Calculated properties

We ran RPBE at r2SCAN's lattice on nitrogen on the oxygen site in baddeleyite (ZrO2) (charge +4, at a 3-fold site of O, C1 symmetry) and found that its interatomic distance d_N–O from the defect N, averaged over 2 adjacent O atoms is 1.371 Å.